Simulation summary

r2SCAN gives tetragonal HfMo5 (P4/mmm) a density of states within about 0.2 eV of the Fermi energy of 0.500 states/eV per atom, a VRH shear modulus G of 105.6 GPa, a modulus of elasticity (Hill average) of 274.7 GPa, a C11 of 425.1 GPa, a C12 of 140.4 GPa and a C13 of 141.1 GPa.
PBEsol predicts that monoclinic InGa2NSb2 (Cm) has a density of states within about 0.2 eV of the Fermi energy of 0.163 states/eV per atom, a VRH shear modulus G of 28.56 GPa, a modulus of elasticity (Hill average) of 74.62 GPa, a Hill-averaged Poisson ratio of 0.306, a vL (polycrystal) of 4.077 km s⁻¹ and a polycrystalline shear wave velocity of 2.154 km s⁻¹.
PBEsol gives tetragonal CaCu3Ge (P4mm) a density of states within about 0.2 eV of the Fermi energy of 0.433 states/eV per atom, a VRH shear modulus G of 32.54 GPa, a modulus of elasticity (Hill average) of 86.62 GPa, a C11 of 144.8 GPa, a C12 of 18.05 GPa and a C13 of 82.82 GPa.
PBEsol predicts that MgCdCu2 (I4/mmm) (on the lattice of MgAgCu2) has a density of states within about 0.2 eV of the Fermi energy of 0.294 states/eV per atom, an average vF of 10.59 10⁵ m/s, a ħω_p (directional average) of 8.189 eV, a Drude ħω_p (ab-plane component) of 8.180 eV, a free-carrier plasma energy in the c direction of 8.207 eV and a (ρλ)_avg over directions of 8.414 10⁻¹⁶ Ω m².
PBEsol predicts that tetragonal CdGa3 (P4/mmm) has a density of states within about 0.2 eV of the Fermi energy of 0.364 states/eV per atom, an average vF of 13.45 10⁵ m/s, a VRH shear modulus G of 6.97 GPa, a modulus of elasticity (Hill average) of 20.11 GPa, a C11 of 66.19 GPa and a C12 of 55.68 GPa.
PBEsol gives orthorhombic MoAl2 (Cmmm) (cell parameters taken from TaAl2) a density of states within about 0.2 eV of the Fermi energy of 0.796 states/eV per atom.
BEEF-vdW predicts that tetragonal YHf2Rh3 (P4/mmm) has a density of states within about 0.2 eV of the Fermi energy of 0.826 states/eV per atom.
HSE06 predicts that Hf2Pd3Ag (P4mm) has a density of states within about 0.2 eV of the Fermi energy of 0.272 states/eV per atom, a VRH shear modulus G of 65.34 GPa, a modulus of elasticity (Hill average) of 172.0 GPa, a C11 of 215.1 GPa, a C12 of 142.8 GPa and a C13 of 109.9 GPa.